First-principles data

- tetragonal zircon bismuth orthovanadate: r²SCAN+U with the gap of HSE06, with independent particles thin-film extinction coefficient (k) at λ = 193 nm 1.21, film refractive index at 193 nm 2.85
- PtBeO3 (01-12) (R-3c, no. 167): r2SCAN surface formation energy 1.82 J m⁻²
- rubidium tin trichloride (Pnma, no. 62): r²SCAN+rVV10 net magnetic moment μ 0.00 μ_B/atom
- Ni2GaAl2 (P3m1), pair: Al Ga: PET-OMATPES, in a cluster expansion on structures that the potential relaxed and DFT didn't energy of ordering from the cluster expansion of a machine-learned force field 7 meV per atom